DFT results

crystal	symmetry	theory	result
rhombohedral Al2Fe15Zr2	R-3m	r²SCAN	4d-projected electron count per Zr site in the occupied bands 3.1; E_F-referenced center of mass of the occupied Zr 4d partial DOS -2.27 eV; 3d-projected electron count per Fe site in the occupied bands 6.8; E_F-referenced center of mass of the occupied Fe 3d partial DOS -2.50 eV; 3p-projected electron count per Al site in the occupied bands 2.6; E_F-referenced center of mass of the occupied Al 3p partial DOS -3.87 eV
orthorhombic VCuK2Te4	Fddd	r2SCAN+rVV10	3p-projected electron count per K site in the occupied bands 6.0; barycentre of the filled part of the K 3p band referenced to the valence band edge E_v -14.17 eV; 3d-projected electron count per Cu site in the occupied bands 9.8; barycentre of the filled part of the Cu 3d band referenced to the valence band edge E_v -2.48 eV; 3d-projected electron count per V site in the occupied bands 3.9; barycentre of the filled part of the V 3d band referenced to the valence band edge E_v -1.90 eV
RbCuPtSe3	P21/m	r2SCAN+rVV10	4p-projected electron count per Rb site in the occupied bands 6.0; E_F-referenced center of mass of the occupied Rb 4p partial DOS -12.19 eV; 3d-projected electron count per Cu site in the occupied bands 9.7; E_F-referenced center of mass of the occupied Cu 3d partial DOS -2.60 eV; 5d-projected electron count per Pt site in the occupied bands 8.4; E_F-referenced center of mass of the occupied Pt 5d partial DOS -4.80 eV
tetragonal SnCo2Y5	I4/mcm	r²SCAN	5p-projected electron count per Sn site in the occupied bands 3.3; E_F-referenced center of mass of the occupied Sn 5p partial DOS -2.17 eV
monoclinic Mo5Ta3	P2/m	r²SCAN	5d-projected electron count per Ta site in the occupied bands 3.9; E_F-referenced center of mass of the occupied Ta 5d partial DOS -2.32 eV; 4d-projected electron count per Mo site in the occupied bands 5.2; E_F-referenced center of mass of the occupied Mo 4d partial DOS -2.35 eV
monoclinic GaNi2Mg3La2	Cm	r²SCAN	5d-projected electron count per La site in the occupied bands 2.7; E_F-referenced center of mass of the occupied La 5d partial DOS -1.97 eV; 4f-projected electron count per La site in the occupied bands 0.2; E_F-referenced center of mass of the occupied La 4f partial DOS -1.36 eV; 3d-projected electron count per Ni site in the occupied bands 9.0; E_F-referenced center of mass of the occupied Ni 3d partial DOS -1.82 eV
double perovskite In2MnNiO6	-	r2SCAN+U	5p-projected electron count per In site in the occupied bands 0.7; barycentre of the filled part of the In 5p band referenced to the valence band edge E_v -3.94 eV; 2p-projected electron count per O site in the occupied bands 5.0; barycentre of the filled part of the O 2p band referenced to the valence band edge E_v -3.03 eV
tetragonal AlGaY2C	P4/mmm	r²SCAN	3p-projected electron count per Al site in the occupied bands 1.8; 2p-projected electron count per C site in the occupied bands 3.6; E_F-referenced center of mass of the occupied C 2p partial DOS -3.39 eV